r²SCAN gives AgHgZnInSeS3 (P1) a shear modulus μ of 19 GPa and a Young's modulus of elasticity of 51 GPa.

Meep, on r²SCAN+rVV10 gives Ta$_{4}$W$_{3}$Sn (No. 229) an ER of the wire-grid polarizer (WGP) at 248 nm of 35.4 dB and a TM transmittance of the wire-grid polarizer at 248 nm of 47 %.

r²SCAN gives RuRhAl$_{5}$Si (No. 187) a cell volume per atom of 14.9 Å³ per atom.

G0W0@r²SCAN (with r²SCAN's spin-orbit coupling added) gives SbAsTe$_{3}$ (No. 12) a computed minimum direct band gap (G0W0+SOC) of 0.42 eV and a computed G0W0+SOC direct–fundamental gap difference of 0.10 eV.

Experimentally, ZnS (cubic, F-43m) has a formation enthalpy of -205.2 kJ/mol (298 K). r²SCAN predicts that 15R-zinc sulphide (No. 160) has a formation enthalpy of -0.98 eV per atom.

r²SCAN gives TaRe$_{2}$Mn (No. 225) a density ρ of 16.74 g/cm3, a decomposition energy (negative if stable) of 163 meV/atom, an atomization energy per atom of 6.67 eV per atom and a DOS at the Fermi level of 0.65 per eV per atom.

the Boltzmann equation for a metal (r²SCAN, scaled by Ziman's formula, with PBEsol's spin-orbit correction) gives ScTiTaMoC$_{4}$ (No. 186) (spin-orbit: if heavy) a phonon-limited resistivity at 77 K from the Ziman formula (r2SCAN, including any spin-orbit correction) of 3.89 micro-ohm cm.

r²SCAN gives the V$_{2}$Mo(103) surface (No. 139) a surface energy of 2.74 J m-2.

r²SCAN with independent particles and HSE06's gap, at 589 nm predicts that LuNbO$_{3}$ (No. 4) has a Δn at 589 nm (for hν < direct E$_{g}$) of 1.185 and a refractive index at 589 nm (for photon energies below the direct gap) of 2.92.

r²SCAN0 predicts that NaHoF$_{4}$ (sodium holmium fluoride) (No. 2) (remark: 4f moments left out) has a magnetic moment of 0.00 μB/atom.

r²SCAN predicts that CaB3O5(OH) (Pna21) has a compression modulus of 105 GPa.

HSE06, on the structure from r²SCAN+U predicts that CaFe3Ti4O12 (Im-3) has an optical permittivity ε$_{opt}$ of 5.78.

linear response in PBEsol, with spin-orbit coupling predicts that KBi3 (Pm-3m) has an electron-phonon coupling constant λ including spin-orbit coupling of 2.30.

HSE predicts that Sc$_{2}$RuGe (No. 216) (temperature: 300) has a lattice thermal conductivity (LTC) along the highest-LTC direction, HSE06-BTE, 300 K of 1.75 W/mK, a κ$_{L}$,avg (300 K, isotopically pure, BTE, HSE06) of 1.76 W/mK, a 4-phonon scattering normalised by total scattering for heat-transporting modes at 300 K (phonon Boltzmann equation, HSE06 hybrid DFT) of 7.3 %, a MFP below which phonons contribute 50% of κ$_{lat}$ at 300 K (HSE06, BTE) of 1.7 nm, a κ$_{lat}$ (a axis, 300 K, HSE06 BTE) of 1.75 W/mK and a HSE06 phonon thermal conductivity in the b direction at 300 K from Boltzmann transport theory of 1.75 W/mK.

r²SCAN+rVV10 predicts that HfZrNbTe$_{2}$ (No. 107) has a magnetic moment of 0.00 μB/atom.

r²SCAN gives Cu6Zn6Al (I4/mmm) a signed spin polarisation of the current (majority +, minority −) of 0.00 %, a smallest principal plasma frequency of 8.08 eV, a highest Drude plasma frequency along any direction of 8.42 eV, a ρ × λ of 9.2 10⁻¹⁶ Ω m², a resistivity times electron mean free path along the axis where the product is smallest of 8.7 10⁻¹⁶ Ω m² and a ρλ along the worst axis of 10.2 10⁻¹⁶ Ω m².